DFT results

crystal	space group	case	method	remark	result	experimental value
tetragonal ZnPdAu2	P4/mmm	-	SOGGA	doubtful	average v_F 8.371 10⁵ m/s	-
CoTe2	Pa-3	-	rSCAN	-	electronic density of states near the Fermi level (within about 0.4 eV) 0.679 states/eV per atom	-
rhombohedral Ni2Co2Ru	R-3m	-	DFT (r2SCAN)	-	ΔH_f 0.1 eV atom⁻¹	-
4H-Ag	P6_3/mmc	-2.4% uniaxial strain along [11-20]	DFT-LDA	doubtful	E_strained − E_unstrained 2.826 meV per atom	-
tetragonal AgYLaSr	P4mm	-	DFT (PBEsol)	-	elastic stiffness c13 25.12 GPa; elastic stiffness c33 37.45 GPa; elastic stiffness c44 22.59 GPa; free-carrier plasma energy averaged over all directions 2.858 eV; ħω_p,ab 2.914 eV; c-axis Drude plasma frequency 2.744 eV	-
orthorhombic AlZnScO4	Imma	-	evGW0@r²SCAN	-	calculated lowest direct band-gap energy E_dir 5.879 eV	-
orthorhombic Zn4CdMgO6	Pmm2	-	DFT (PBEsol)	-	min. optical phonon freq. at Γ (imag. as negative) 52.30 cm-1	-
rhombohedral WBaF6	R-3m	-	TM	doubtful: a missing or small moment may come from starting with too little spin, or none	average volume per atom 15 Å³ per atom	-
tetragonal AlSr3O4F	I4/mcm	-	DFT (r2SCAN)	-	a 6.754 Å; c lattice constant 11.16 Å; theoretical density 4.866 g/cm^3; mean nearest-neighbour distance 2.119 Å	a = 6.782, c = 11.144 Å
triclinic Al2SeSCl2	P-1	-	rVV10	-	min. optical phonon freq. at Γ (imag. as negative) 55.61 cm-1	-
CaPdO3	Cmcm	-	DFT (r2SCAN)	doubtful	mean electronic dielectric constant ε_∞ 8.132; isotropically averaged refractive index n(λ → ∞) 2.852	-
monoclinic PNO	Cc	+3% biaxial strain in the (001) plane	vdW-DF-C09	-	average volume per atom 12 Å³ per atom	-
rhombohedral RhCsSe2	R-3m	-	DFT (r2SCAN)	-	a 3.917 Å; c lattice constant 23.13 Å; theoretical density 6.385 g/cm^3; mean nearest-neighbour distance 2.788 Å	-
orthorhombic Pd2CaAsP3	Imm2	-1.2% biaxial strain in the (001) plane	DFT (r2SCAN)	-	maximum first-shell bond length around palladium 2.698 Å; relative change in the (001) interplanar spacing 0.708 %	-
orthorhombic TiZr2TaN4	Pmm2	-	SevenNet-l3i5 (machine-learned potential)	-	min. optical phonon freq. at Γ (imag. as negative) 143.1 cm-1	-
orthorhombic Ca2SrTe3	Immm	-	AM05	-	calculated VBM–CBM gap 1.6 eV	-
rhombohedral MgSe	R3m	-	DFT (r2SCAN)	-	total (electronic + ionic) dielectric constant 7	-
VRh3	P63/mmc	-	DFT (r2SCAN)	-	bulk resistivity at room temperature 13 micro-ohm cm	-
monoclinic NbMg4S4O	Cm	-	hybrid DFT (HSE06)	-	electronic density of states near the Fermi level (within about 0.4 eV) 0.326 states/eV per atom	-
cubic Ir6Hf2C	Fm-3m	-	DFT (r2SCAN)	-	EPC constant λ 0.285; electronic MFP λ_e (T = 300 K) 7.193 nm	-
orthorhombic BiZnI	Cmcm	-	rVV10	-	min. optical phonon freq. at Γ (imag. as negative) 15.15 cm-1	-
CsRbKAt3	C2/m	-	PBE0	doubtful: it includes the strain energy of another functional's geometry	alloy formation enthalpy from the P-3m1 parent compounds CsK2At3 and CsRb2At3 1.744 meV per atom	-
hexagonal ZnO	P6_3mc	-0.5% biaxial strain in the (11-20) plane	DFT (PBEsol)	-	average volume per atom 12 Å³ per atom	-
trigonal Cu2MgBaP2	P-3m1	+0.5% biaxial strain in the (11-20) plane	DFT (PBEsol)	-	average volume per atom 18 Å³ per atom	-
LaLuScCd3	I4/mmm	-	MACE-MPA-0 (machine-learned potential)	-	ΔH_f -0.3 eV atom⁻¹	-
Be2ZnCdSe4	Pc	-	DFT (PBEsol)	-	min. optical phonon freq. at Γ (imag. as negative) 50.75 cm-1	-
LaRu2SiAs	I4mm	-	MS-B86bl	-	average volume per atom 18 Å³ per atom	-
β-C2H2O4	-	at 4 GPa	r²SCAN+D3(BJ)	-	min. optical phonon freq. at Γ (imag. as negative) 109.2 cm-1	-
orthorhombic RuNb4	Fmmm	-	DFT (r2SCAN)	-	theoretical density 9.178 g/cm^3; mean nearest-neighbour distance 2.727 Å; a 3.281 Å; unit cell dimension b 4.674 Å; c lattice constant 22.31 Å; average distance from the Ru site to its 12 nearest neighbors 2.876 Å	-
tetragonal ordered ZrAl0.5In0.5	I4/mmm	-	MACE-MPA-0 (machine-learned potential)	-	min. optical phonon freq. at Γ (imag. as negative) 107.6 cm-1	-
tetragonal ZnIrBa2N	P4/mmm	-	r²SCAN+SOC	-	electronic density of states near the Fermi level (within about 0.2 eV) 0.432 states/eV per atom	-
orthorhombic ordered Ta0.75Nb0.25	Cmcm	-	DFT (PBEsol)	-	compression modulus 201 GPa	-